Simulation summary

When Mo2NpNaO8 in #82 is calculated with r2SCAN, the calculated least direct gap is 0.74 eV and the calculated band gap with spin-orbit coupling is 0.54 eV. When Al2Hf in #227 is calculated with r2SCAN, the formation energy is -0.51 eV/atom. When Co3Ru in I4/mmm is calculated with r2SCAN, the formation energy is 0.14 eV/atom. We ran r2SCAN on InPdThLi in #216 and found that its mean electron effective mass is 0.42 m_e. We ran r2SCAN on CuKCs2F6 double perovskite and found that its bulk over shear modulus is 2.01, its longitudinal sound speed is 3.90 km/s, its transverse sound speed is 2.13 km/s, its mean sound speed is 2.38 km/s, its Debye temperature is 271 K and its minimum lattice thermal conductivity is 0.66 W/(m K). When BeRb2O2 in #14 is calculated with HSE06, the calculated band gap is 4.29 eV. We ran r2SCAN on BaPd2InAl in P4/nmm and found that its mean Bader basin volume (Ba) is 25.5 Å³, its mean Bader basin volume (Pd) is 27.3 Å³, its mean Bader basin volume (In) is 23.0 Å³ and its mean Bader basin volume (Al) is 11.1 Å³. When Au2Cu4Pd3 in #12 is calculated with r2SCAN, the calculated band gap is 0.00 eV. When Tl3Br5Cl in C2/m is calculated with r2SCAN+rVV10, the band centre from the valence band top (filled shells, Cl 3p) is -1.94 eV. When ordered Cs0.75K0.25F in #65 is calculated with r2SCAN, the electrons per atom (filled shells, Cs 5p) is 5.9, the band centre from the valence band top (filled shells, Cs 5p) is -5.45 eV, the electrons per atom (filled shells, K 3p) is 6.0, the band centre from the valence band top (filled shells, K 3p) is -10.60 eV, the electrons per atom (filled shells, F 2p) is 5.8 and the band centre from the valence band top (filled shells, F 2p) is -0.60 eV. When TaCuBaSe4 in #11 is calculated with r2SCAN+rVV10, the distance to the next valence band is 0.35 eV. We ran r2SCAN on Cr3Mn4Se8 in #166 and found that its magnetisation is 0.36 T and its spin polarisation at Fermi level is 93 %.